{"formula": "tetragonal Pt5HfY4", "sg": "#123", "xc": "DFT-r2SCAN", "crystal density [g/cm3]": 12.18, "⟨d_NN⟩ [Å]": 2.944, "lattice parameter along the a axis [Å]": 3.434, "cell length c [Å]": 17.45, "d_avg (Pt site to first-shell neighbours) [Å]": 3.164}
{"formula": "monoclinic Mn2V2C3", "sg": "#12", "xc": "PET-OMat-S (machine-learned potential)", "formation energy from the elements [eV per atom]": -0.3}
{"formula": "monoclinic TaCrN2", "sg": "#8", "xc": "PBEsol+DMFT", "maximum PM-phase persistent d-shell moment [Bohr magnetons]": 2.610, "highest instantaneous on-site magnetic moment of the d electrons [Bohr magnetons]": 2.886}
{"formula": "Ti6CuTeSe", "sg": "P-6", "xc": "DFT-HSE06", "calculated E_g [eV]": 0.0}